First-principles data

Q: What does PBEsol + Boltzmann transport with a constant mean free path give for tetragonal Mg2Ir5GeB2 (#127) (at the r2SCAN equilibrium geometry) (remark: the same calculation in r2SCAN missed its lab check; a component's sign depends on the scattering that is assumed; so anisotropic that a polycrystal's value can lie far from the mean)?
A: The initial slope dρ_H/dB of the ordinary Hall resistivity for B ∥ a at 295 K (negative if electron-like) is 3.00 ×10⁻¹⁰ m³/C, the ordinary part of the weak-field Hall coefficient at 295 K for H//c (R_H < 0 if electron-like) is -5.64 ×10⁻¹⁰ m³/C and the ordinary Hall effect (OHE) coefficient averaged over orientations at 295 K (weak field, negative for electrons) is 0.116 ×10⁻¹⁰ m³/C.

Task: estimate the PBEsol + Boltzmann transport with a constant relaxation time result for FeB-type YNi (#62) (crystal structure from r²SCAN, cell edges b, c, a in order of increasing length) (remark: the same calculation in r2SCAN missed its lab check on Hall coefficients for a constant mean free path; a component's sign depends on the scattering that is assumed; so anisotropic that a polycrystal's value can lie far from the mean).
Answer: initial slope dρ_H/dB of the ordinary Hall resistivity for B ∥ a at 295 K (negative if electron-like) 1.96 ×10⁻¹⁰ m³/C, weak-field ordinary Hall coefficient at 295 K with the magnetic field along the b axis -1.21 ×10⁻¹⁰ m³/C, ordinary part of the weak-field Hall coefficient at 295 K for H//c (R_H < 0 if electron-like) 3.29 ×10⁻¹⁰ m³/C and ordinary Hall effect (OHE) coefficient averaged over orientations at 295 K (weak field, negative for electrons) 1.35 ×10⁻¹⁰ m³/C

Task: estimate the LAK + Boltzmann transport with a constant mean free path result for hexagonal BaTiS3 (#194) (at the r2SCAN equilibrium geometry) (remark: the same calculation in r2SCAN missed its lab check; its Fermi surface is small, so slight doping could change this greatly; it has a gap, or nearly one, in some functional, so may be no metal; a component's sign depends on the scattering that is assumed; may not be converged).
Answer: initial slope dρ_H/dB of the ordinary Hall resistivity for B ∥ a at 295 K (negative if electron-like) -388 ×10⁻¹⁰ m³/C, ordinary part of the weak-field Hall coefficient at 295 K for H//c (R_H < 0 if electron-like) -7.85 ×10⁻¹⁰ m³/C and ordinary Hall effect (OHE) coefficient averaged over orientations at 295 K (weak field, negative for electrons) -261 ×10⁻¹⁰ m³/C

Task: estimate the LAK + Boltzmann transport with a constant mean free path result for L12 LaPb3 (at the r2SCAN equilibrium geometry) (remark: the same calculation in r2SCAN missed its lab check; the mean Hall coefficient's sign depends on the scattering that is assumed).
Answer: ordinary Hall effect (OHE) coefficient at 295 K (weak field, negative for electrons) 0.736 ×10⁻¹⁰ m³/C

Q: What does LAK + Boltzmann transport with a constant mean free path give for InTaS2 (P-6m2) (r2SCAN structure) (remark: the same calculation in r2SCAN missed its lab check; a component's sign depends on the scattering that is assumed; so anisotropic that a polycrystal's value can lie far from the mean)?
A: The initial slope dρ_H/dB of the ordinary Hall resistivity for B ∥ a at 295 K (negative if electron-like) is 4.53 ×10⁻¹⁰ m³/C, the ordinary part of the weak-field Hall coefficient at 295 K for H//c (R_H < 0 if electron-like) is 2.78 ×10⁻¹⁰ m³/C and the ordinary Hall effect (OHE) coefficient averaged over orientations at 295 K (weak field, negative for electrons) is 3.94 ×10⁻¹⁰ m³/C.

Q: What does PBEsol + Boltzmann transport with a constant relaxation time give for RbGa7 (R-3m) (r2SCAN structure) (remark: the same calculation in r2SCAN missed its lab check on Hall coefficients for a constant mean free path; a component's sign depends on the scattering that is assumed; so anisotropic that a polycrystal's value can lie far from the mean)?
A: The initial slope dρ_H/dB of the ordinary Hall resistivity for B ∥ a at 295 K (negative if electron-like) is -32.1 ×10⁻¹⁰ m³/C, the ordinary part of the weak-field Hall coefficient at 295 K for H//c (R_H < 0 if electron-like) is 13.2 ×10⁻¹⁰ m³/C and the ordinary Hall effect (OHE) coefficient averaged over orientations at 295 K (weak field, negative for electrons) is -17.0 ×10⁻¹⁰ m³/C.

Q: What does r2SCAN + Boltzmann transport with a constant relaxation time give for tetragonal YRu2P2 (#139) (at the r2SCAN equilibrium geometry) (remark: this method missed its lab check on Hall coefficients for a constant mean free path)?
A: The initial slope dρ_H/dB of the ordinary Hall resistivity for B ∥ a at 295 K (negative if electron-like) is 5.33 ×10⁻¹⁰ m³/C, the ordinary part of the weak-field Hall coefficient at 295 K for H//c (R_H < 0 if electron-like) is 2.57 ×10⁻¹⁰ m³/C and the ordinary Hall effect (OHE) coefficient averaged over orientations at 295 K (weak field, negative for electrons) is 4.41 ×10⁻¹⁰ m³/C.

Task: estimate the PBEsol + Boltzmann transport with a constant relaxation time result for monoclinic Ca5Pd2 (#15) (crystal structure from r²SCAN, cell edges b, c, a in order of increasing length) (remark: the same calculation in r2SCAN missed its lab check on Hall coefficients for a constant mean free path).
Answer: ordinary Hall effect (OHE) coefficient averaged over orientations at 295 K (weak field, negative for electrons) -2.93 ×10⁻¹⁰ m³/C